Computed values

## CdCl₂, 2D sheet
GGA-PBE results
electron effective mass: 0.48 m_e

## Rb3NbO8 in I-42m
revTPSS results
electron effective mass: 2.25 m_e

## Pb₂SnI₆ in P3m1
MS2 results
electron effective mass: 0.40 m_e

## InGaSe2 in P-6m2
PBE+D3(BJ) results
electron effective mass: 0.08 m_e